Q: What does DFT-PBEsol give for PbMgN2 (R-3m)?
A: The bulk modulus K is 141 GPa.

Task: estimate the PET-OMat-S (machine-learned potential) result for ZrHfCo4Si4 (Cmmm).
Answer: bulk modulus K 180 GPa

Q: What does PET-OMat-S (machine-learned potential) give for Nb2TaCr3C6 (P-6)?
A: The bulk modulus K is 260 GPa.

Task: estimate the MACE-MPA-0 (machine-learned potential) result for Nb3Ta3C2P4 (P-3m1).
Answer: bulk modulus K 171 GPa

Task: estimate the MACE-MPA-0 (machine-learned potential) result for PbCuO2 (P4/mmm).
Answer: bulk modulus K 103 GPa

Experiment gives Nb (Im-3m) a bulk modulus of 175.7 GPa (isothermal, diamond anvil cell XRD).
Task: estimate the PET-MAD-S 1.6 (machine-learned potential) result for Nb (Im-3m).
Answer: bulk modulus K 107 GPa

Q: What does MACE-MPA-0 (machine-learned potential) give for PbTiLa (P6_3/mmc)?
A: The bulk modulus K is 52 GPa.

Q: What does DFT-PBE give for Mg7Ta (Fm-3m)?
A: The bulk modulus K is 53 GPa.

Q: What does PET-OMat-S (machine-learned potential) give for Ti2PtNiSi4 (Pm)?
A: The bulk modulus K is 136 GPa.

Task: estimate the DFT-PBEsol result for AlGaInAs3 (P3m1).
Answer: bulk modulus K 65 GPa

Q: What does PET-OMat-S (machine-learned potential) give for ThNi4Al8 (I4/mmm)?
A: The bulk modulus K is 121 GPa.

In experiments on GaN (P63mc), the bulk modulus is 187 GPa (wurtzite, high-pressure X-ray diffraction).
Task: estimate the DFT (LDA) result for wurtzite GaN (P63mc).
Answer: bulk modulus K 203 GPa

Q: What does SevenNet-0 (machine-learned potential) give for MnCdSe2 (I4_1/amd)?
A: The bulk modulus K is 76 GPa.

Task: estimate the PET-MAD-S 1.6 (machine-learned potential) result for ordered Si1.5Ge0.5C (Cmc2_1).
Answer: bulk modulus K 154 GPa

Q: What does SevenNet-0 (machine-learned potential) give for Nb2SrBaO6 (P4/mmm)?
A: The bulk modulus K is 169 GPa.

Task: estimate the DFT-PBE result for BAl2NP2 (P3m1).
Answer: bulk modulus K 109 GPa